First-principles data

UPu2HfN4 in P2/m by r2SCAN → calculated bandgap energy 0.0 eV
SnNiMgO4 in Imma by HSE06 → calculated bandgap energy 3.2 eV
Ti5ScN6 in C2/m by r2SCAN → calculated bandgap energy 0.0 eV
Ti5InGa3 in P63/mcm by r2SCAN → calculated bandgap energy 0.0 eV